Compound & Symmetry & System & Functional & Remark & Result \\
\hline
reaction Ru(Me-amd)(CO)* → Ru(CO)* + Me-amd* on Al-terminated RuAl(100) & - & Me-amd: N,N'-dimethylacetamidinate & harmonic transition-state theory on r2SCAN+rVV10//rev-vdW-DF2 & the same calculation in rev-vdW-DF2 missed its lab check on barriers & log10 k$_{f}$(200 °C) in s⁻¹ 4.4; log10 k$_{f}$(300 °C) in s⁻¹ 6.0; log10 k$_{f}$(400 °C) in s⁻¹ 7.1 \\
the reaction H2O* + Cl* → HCl* + OH* on Si-terminated TaSi2(10-12) & - & - & harmonic transition-state theory on r2SCAN+rVV10//rev-vdW-DF2 & the same calculation in rev-vdW-DF2 missed its lab check on barriers & log10 of the forward rate constant in s⁻¹ at 200 °C, per site at unit coverages 6.4; log10 of the forward rate constant in s⁻¹ at 300 °C, per site at unit coverages 7.4; log10 of the forward rate constant in s⁻¹ at 400 °C, per site at unit coverages 8.1; log₁₀(k_−1/s⁻¹), reverse step, per site with θ = 1 for each reacting adsorbate, T = 300 °C 10.2 \\
bare TiN(100) surface & - & ordered monolayer of the carboxylic acid C3H6O2 (R-COOH → RCOO* + ½ H2, R = ethyl), molecular coverage 3.2 nm⁻², 2 per periodic cell & r2SCAN+rVV10 on rev-vdW-DF2 geometries & not checked against measurements & monolayer formation energy per molecule from the uncoated substrate and the vapor (negative values favorable) -2.61 eV; bare-substrate work function 2.79 eV \\
Cl-covered Si(001)-2×1 & - & reaction GeH4(g) + Cl* → GeH3* + HCl(g) (exchange with a surface group; the two bonds swap partners) at a surface Ge atom next to Si, 2.36 nm² cell & HSE06-D3(BJ)//r2SCAN+rVV10 & not checked against measurements & ΔE‡ (from the adsorbed state) 1.48 eV; apparent barrier referenced to separated reactants 1.29 eV; E$_{b}$,rev referenced to the adsorbed products 1.21 eV \\
third transition state in the aqueous cleavage of the Si-Si bond of Si(OH)3-SiH3 (a cluster model of silicon) by water (helped by NH3) & - & 3 further explicit waters, etchant at 1 mol/L, associative path; at this point: H transfer & B3LYP-D4/C-PCM & - & Si(central)–Si(leaving) bond length 4.062 angstrom; modulus of the imaginary frequency ω$_{i}$ 1043 cm⁻¹ \\
gaseous AlCl3(PH3) & - & name: trichloro(phosphine)aluminium & ωB97X-D3(BJ) & - & Hirshfeld charge on Al 0.35 e; Hirshfeld (stockholder) charge of each Cl atom -0.23 e; phosphine ligand charge (Hirshfeld) 0.34 e \\
bare W(110) slab & - & reaction [CH2O]* + Ru(EtCp)2 → EtCp* + [CH2O]Ru(EtCp)* (Ru(EtCp)2 = bis(ethylcyclopentadienyl)ruthenium) at a full inhibitor layer of trimethoxy(propyl)silane (bound by Si(nPr)(OMe)3 → SiC5H13O2* + CH2O* + ½ H2; 2.0 per nm²), 1.48 nm² supercell, gas pressure 10 Pa & transition-state theory on rev-vdW-DF2//r2SCAN+rVV10 & not checked against measurements; from a constrained structure, not a true saddle; the final products' energy is unknown; with estimated vibrations & log10 of the net rate per site in s⁻¹ at 150 °C, ignoring competing reactions -56.1; log10 of the net rate per site in s⁻¹ at 250 °C, ignoring competing reactions -45.7; log10 of the net rate per site in s⁻¹ at 350 °C, ignoring competing reactions -38.6 \\
dimerized Ge(100) slab (2×1 reconstruction, one terminal H per dimer atom) & - & band of the antisymmetric Hf-N stretch of N bonded to two C and Hf (mixed with the rock of CH3 bonded to N; 2 modes per cell) at the reacting site after the step Ge-H* + Hf(NMe2)4 → Ge-Hf(NMe2)3* + HNMe2, A$_{cell}$ = 1.3 nm² & rev-vdW-DF2 & not checked against measurements; the product may have lower forms & IR intensity per cell with the field normal to the surface 0.8 km/mol \\
H-covered AlN(0001) & - & reaction Al(CH3)3(g) + H* → Al(CH3)2* + CH4(g) (exchange with a surface group; the molecule's C atom bonds to the surface group's H atom, and the rest of the molecule stays on the surface) at a surface Al atom, H on three top atoms in four, 1.00 nm² cell & transition-state theory on ωB97M-V//r2SCAN+rVV10 & not checked against measurements; other bonds change too & log10(rate/s⁻¹) per free site from the gas at 1 Torr, 1100 °C -2.2; log10(rate/s⁻¹) per free site from the gas at 1 Torr, 1350 °C -1.9; log10(rate/s⁻¹) per free site from the gas at 1 Torr, 1600 °C -1.6 \\
free pair of neutral vanadium and iridium atoms & - & unrestricted formalism, lowest electronic state obtained & scalar-relativistic r2SCAN & - & N$_{α}$ − N$_{β}$ at R = 0.3 Å 4; N$_{α}$ − N$_{β}$ at R = 0.35 Å 2; N$_{α}$ − N$_{β}$ at R = 0.4 Å 0.00; N$_{α}$ − N$_{β}$ at R = 0.45 Å 2; N$_{α}$ − N$_{β}$ at R = 0.5 Å 4; N$_{α}$ − N$_{β}$ at R = 0.6 Å 4 \\
a Si dangling bond (backed by three C) near the interface of SiO2 on the polar faces of 4H-SiC & - & 0.8 Å into the 4H-SiC from interface 1, the Si face, (0001), of 4H-SiC against SiO2, total charge 0, reaction: Si-H + NH3 → Si-NH2 + H2 & HISS & one path at one site in one model; the bonds that change differ from those named; not checked against measurements & reaction energy 0.23 eV \\
Lu3Ni2Ge3 & Cmcm & r2SCAN structure, axes a < b < c & r2SCAN + SOC + Boltzmann transport with a constant mean free path & the same calculation in r2SCAN missed its lab check; so anisotropic that a polycrystal's value can lie far from the mean & ordinary Hall coefficient for B ∥ a and ω$_{cτ}$ ≪ 1 at 295 K (R$_{H}$ < 0 for electrons) -3.16 ×10⁻¹⁰ m³/C; weak-field ordinary Hall coefficient at 295 K with the magnetic field along the b axis 8.83 ×10⁻¹⁰ m³/C; R$_{H}$ (ordinary, B → 0, B ∥ c, T = 295 K, negative if electron-like) 9.63 ×10⁻¹⁰ m³/C; ordinary Hall effect (OHE) coefficient averaged over orientations at 295 K (weak field, negative for electrons) 5.10 ×10⁻¹⁰ m³/C \\
wurtzite zinc oxide & P6$_{3}$mc & point defect Li$_{\mathrm{Zn}}$, charge -1, atom: O with 3 Zn at 1.92 to 1.93 Å and 1 Li at 1.98 Å, 2.0 Å from the defect & HSE06 ΔSCF on r2SCAN geometries & such values missed their lab check & O 1s XPS chemical shift relative to the defect-free host -1.01 eV \\
gas-phase reaction AlH2F → AlHF + H & - & - & rev-vdW-DF2//PBE0-D3(BJ) & not checked against measurements & enthalpy change for the reaction at 298 K 341.7 kJ mol⁻¹ \\
a-InGaZnO$_{4}$ cooled at a rate of 3 × 10¹² K/s & - & O atom (neighbours Ga at 1.87 Å (which has 4 O), Ga at 1.91 Å (5 O), Zn at 2.15 Å (4 O), Zn at 2.24 Å (3 O); 3.17 Å from the defect) at an O vacancy (charge 0; the missing O was bonded to 1 Ga and 3 Zn; nearest metals Ga at 1.6 Å, Zn at 1.8 Å, Zn at 1.8 Å, Zn at 3.1 Å and Ga at 3.4 Å), broadening = 1 eV, energy calibrated to expt. ZnO peak & LAK with a full core hole on r2SCAN geometries & not checked against measurements; a learned potential made the glass & cross section at the 1st of 3 maxima in the O K-edge NEXAFS spectrum 1.36 Mb; cross section at the 2nd of 3 maxima in the O K-edge NEXAFS 0.99 Mb; oxygen K-edge X-ray absorption cross section at peak 3 of 3 0.34 Mb \\
bare monoclinic HfO2(-111) & - & reaction AlMe3 → AlMe2* + Me* (dissociative adsorption), 1.31 nm² cell & rev-vdW-DF2//r2SCAN+rVV10 & not checked against measurements & initial-state adsorption energy ΔE$_{ads}$ (negative if energetically favourable) -2.05 eV; relative energy of the product (non-interacting reactants taken as zero) -1.78 eV \\
CHCHCHCHCH adsorbed on Ir(111) & - & - & RPBE//rev-vdW-DF2 & the same calculation in rev-vdW-DF2 missed its lab check & formation energy ΔE$_{f}$ with respect to gaseous CH$_{4}$ and H$_{2}$ 5.81 eV \\
the reaction Cu(iPr-amd)* → Cu(CH3CH(CH3)NC(CH3)NC(CH3)CH3)* + H* on Cu(111) & - & iPr-amd: N,N'-diisopropylacetamidinate & r2SCAN+rVV10//rev-vdW-DF2 & this method puts whole depositions too far uphill & ΔE$_{r}$ (each adsorbed species calculated separately) -0.04 eV \\
amorphous indium gallium zinc oxide with an atomic ratio of In:Ga:Zn = 3:2:1 & - & O atom (bonded to 2 In and 1 Ga at 1.83 to 2.12 Å), pristine, quenched model 2 & r2SCAN & such values missed their lab check; a learned potential made the glass & C_Q (e²qQ/h) of ¹⁷O 5.75 MHz; electric-field-gradient (EFG) asymmetry η 0.46 \\
CH$_{3}$CHC(ads) → CH$_{2}$CHC(ads) + H(ads) on CoSi(100) with mixed Co/Si termination & - & - & harmonic transition-state theory on rev-vdW-DF2 & this method missed its lab check on barriers & log10 k$_{f}$(200 °C) in s⁻¹ 7.6; log10 k$_{f}$(300 °C) in s⁻¹ 8.4; log10 k$_{f}$(400 °C) in s⁻¹ 9.0; log₁₀(k_−1/s⁻¹), reverse step, per site with θ = 1 for each reacting adsorbate, T = 300 °C 9.4 \\
CH$_{3}$NCH$_{2}$ on the Si-terminated IrSi(011) surface (axes b < a < c) & - & - & rev-vdW-DF2 & this method missed its lab check & adsorption energy E$_{ads}$ (negative = bound) -1.71 eV; E$_{form}$ (ref. CH$_{4}$(g), NH$_{3}$(g), H$_{2}$(g)) 1.40 eV \\
an isolated pair of neutral B and O atoms & - & lowest electronic state found, positive if the O end is positive & scalar-relativistic r2SCAN & - & μ at 0.6 Å separation -0.86 D; μ at 0.7 Å separation -0.99 D; μ at 0.8 Å separation -1.23 D; μ at 0.9 Å separation -1.50 D; μ at 1 Å separation -1.78 D \\
elementary step cyclo[C(CHCH)CHCHCHCH]* → cyclo[C(CHC)CHCHCHCH]* + H* on the Mo(110) surface & - & - & harmonic transition-state theory on r2SCAN+rVV10//rev-vdW-DF2 & the same calculation in rev-vdW-DF2 missed its lab check on barriers & log10 k$_{f}$(200 °C) in s⁻¹ 6.6; log10 k$_{f}$(300 °C) in s⁻¹ 7.8; log10 k$_{f}$(400 °C) in s⁻¹ 8.6; log₁₀(k_−1/s⁻¹), reverse step, per site with θ = 1 for each reacting adsorbate, T = 300 °C 4.3 \\
interstitial H in amorphous In-Ga oxide (In:Ga = 2:1) & - & 180-atom sample no. 6 & HSE06 + transition-state theory with r2SCAN prefactors & a learned potential made the glass; the activation energy is too high, to judge by measurements & E$_{a}$ of defect diffusion in charge state +1, 100–400 °C 1.42 eV; lg(D$_{0}$ / cm² s⁻¹), charge state +1, Arrhenius fit over 100–400 °C -1.1 \\